Calculations on Os replacing Zr in monoclinic ZrO$_{2}$ (charge +1, spin 3/2, about C1 symmetry, nucleus: Zr with 7 O at 2.04 to 2.35 Å, 3.38 Å from the atom with the most spin) with DD-PBE0 on HSE06 geometries (remark: hardly checked against measurements for such a metal; the isotropic part lacks core polarization) yield a ⁹¹Zr anisotropic hyperfine coupling constant b (A∥ = a + 2b) of -0.67 MHz.

With r2SCAN on HSE06 geometries, we obtain for the Ta-N pair ($\mathrm{Ta_{Hf}}$–$\mathrm{N_{O}}$) in HfZrO$_{4}$ (space group Pc) (polar orthorhombic phase, Hf and Zr in alternate (001) planes, charge -1, spin 1/2, on the O site with 2 Hf and 2 Zr at a mean 2.19 Å, about C1 symmetry, nucleus: Zr with 7 O at 2.04 to 2.25 Å, 3.46 Å from the atom with the most spin) (remark: hardly checked against measurements for such a metal; the isotropic part lacks core polarization; in a test radical the isotropic part was over 25% off the all-electron value) a ⁹¹Zr anisotropic hyperfine coupling constant b (A∥ = a + 2b) of 0.71 MHz.